Computed values

With HSE06 (relaxed in HSE06) + transition-state theory with r2SCAN prefactors, we obtain for hydrogen interstitial defect in a-In-Ga-O, In/Ga = 1/2 (180-atom sample no. 2) (remark: a learned potential made the glass; the activation energy is too high, to judge by measurements) a base-10 logarithm of the defect diffusivity in cm²/s at 100 °C, Fermi energy at the conduction band edge, with trapping at charge -1 of -16.8, a base-10 logarithm of the defect diffusivity in cm²/s at 200 °C, Fermi energy at the conduction band edge, with trapping at charge -1 of -13.7, a base-10 logarithm of the defect diffusivity in cm²/s at 300 °C, Fermi energy at the conduction band edge, with trapping at charge -1 of -11.6 and a base-10 logarithm of the defect diffusivity in cm²/s at 400 °C, Fermi energy at the conduction band edge, with trapping at charge -1 of -10.2.